Calculated properties

formula & space group & theory & remark & energy of mixing from GaIn4N5 and GaIn4As5 in the Imm2 structure [meV/atom] \\
\hline
GaIn₄As₃N₂ & Imm2 & DFT (LDA) & doubtful: it includes the strain energy of another functional's geometry & 107.4 \\